DFT results

The (100) facet of LaSc2Ga2 (I4/mmm, no. 139) (6.6 Å thick film) was studied in hybrid DFT (HSE06), where its electron work function equals 3.18 eV.
LaAuAl5Ga (P4mm, no. 99) was studied in PET-OMAD-S (machine-learned potential), where its Hill shear modulus equals 30.43 GPa, its VRH-averaged elastic modulus E equals 80.77 GPa, its ω_max(Γ) of the simulation cell equals 368.4 cm^-1, its E_mix (ref. LaAuGa6 and LaAuAl6, both P4/mmm) equals -55.75 meV atom⁻¹, its Poisson's ratio (Voigt–Reuss–Hill average) equals 0.327 and its longitudinal wave speed c_L in a polycrystal equals 4.516 km/s.
Within WC, a (110) thin film of PdCu4Zn5 (about 8 Å thick, with aluminum in place of the outermost zinc) (remark: doubtful) is found to have a D(E) averaged from about 0.2 eV below to about 0.2 eV above E_F of 0.273 states/eV per atom.
The (100) facet of MoRu4Al3 (I4/mmm, no. 139) (8.5 Å thick film) was studied in hybrid DFT (HSE06) (remark: doubtful: it includes the strain energy of another functional's geometry), where its E_surf equals 2.80 J/m^2.
Se substituting for P in Ba4P2S (I41/amd) (1 in 8) was studied in MS-B86bl (remark: doubtful: it includes the strain energy of another functional's geometry), where its substitution energy E_sub equals -1.08 eV.
The (110) surface of WTiO4 (I41md) (11.9 Å film) was studied in OFR2, where its electron work function equals 4.57 eV.
Within HSE12s, Ir on the Pt site in Cu3Au-type Pt3In (1-in-24 replacement) is found to have a D(E) averaged from about 0.4 eV below to about 0.4 eV above E_F of 0.546 states/eV per atom.
Within HISS, the (11-20) facet of K2AgCoH6 (P-3m1, no. 164) (8.4 Å thick film) is found to have a CBM depth below vacuum of 1.80 eV.
Within DFT-LDA, Pb2Sn4Zn2SeS7 (P1, no. 1) (remark: doubtful: it includes the strain energy of another functional's geometry) is found to have an E_mix (ref. PbSn2ZnS4 and PbSn2ZnSe4, both Cm) of -2.293 meV atom⁻¹.
YScO3 (Pmn21, no. 31) was studied in LAK (remark: doubtful: it includes the strain energy of another functional's geometry), where its formation enthalpy equals -3.74 eV per atom.
Within hybrid DFT (HSE06), a neutral P-on-Al antisite in In2AlP3 (C2221, no. 20) (24 atoms per supercell, pure elements as reference) (remark: doubtful: it includes the strain energy of another functional's geometry) is found to have a formation energy E_f of 3.74 eV.
The (100) facet of RuAsSe (P21, no. 4) (11.2 Å thick film) was studied in r2SCAN+rVV10, where its E_surf equals 1.20 J/m^2.
A freestanding sheet of SnZnSSe was studied in hybrid DFT (HSE06) (remark: doubtful), where its CBM depth below vacuum equals 3.61 eV.
The (100) facet of Rh4Ni5 (I4/mmm, no. 139) (7.7 Å thick film) was studied in hybrid DFT (HSE06) (remark: doubtful: it includes the strain energy of another functional's geometry), where its E_surf equals 1.91 J/m^2.
PbNbO3 (Pm-3m, no. 221) was studied in DFT (PBEsol), where its D(E) averaged from about 0.4 eV below to about 0.4 eV above E_F equals 0.354 states/eV per atom.
Mg2InN (R-3m) was studied in hybrid DFT (HSE06), where its D(E) averaged from about 0.2 eV below to about 0.2 eV above E_F equals 0.173 states/eV per atom.
K3NbSe2Te2 (Fmm2, no. 42) was studied in hybrid DFT (HSE06), where its calculated largest gap near E_F equals 1.999 eV and its calculated gap between the highest occupied and lowest unoccupied levels equals 1.999 eV.
Ga on the Ge site (8-fold site) in Y4Ni2SnGe4 (P-1, no. 2) (1-in-12 replacement) was studied in DFT (PBEsol), where its D(E) averaged from about 0.4 eV below to about 0.4 eV above E_F equals 0.464 states/eV per atom.
The (10-11) facet of FeRh4Si2 (R-3m, no. 166) (6.9 Å thick film) was studied in rMS-RPBEl, where its net magnetic moment μ equals 0.63 μB/atom.
Within r2SCAN+D3(BJ), Ge on the Al site in AlSBr (C2/m, no. 12) (1-in-12 replacement) is found to have a substitution energy E_sub of 3.28 eV.
Ga on the Sn site (site 2 of 3) in Ca2AgZn3Sn4 (C222, no. 21) (1-in-12 replacement) was studied in optB86b-vdW (remark: doubtful: it includes the strain energy of another functional's geometry), where its substitution energy E_sub equals -0.18 eV.
The (110) surface of VSnO4 (I41md) (9.2 Å film) was studied in DFT (PBEsol), where its net magnetic moment μ equals 0.09 μB/atom.
Within HSE12s, a neutral H interstitial in Ca5Ge3H (I4/mcm) (36-atom cell) is found to have a D(E) averaged from about 0.4 eV below to about 0.4 eV above E_F of 0.384 states/eV per atom.
SnGe2C3Si2 (P1, no. 1) was studied in DFT-LDA, where its formation enthalpy equals 0.40 eV per atom.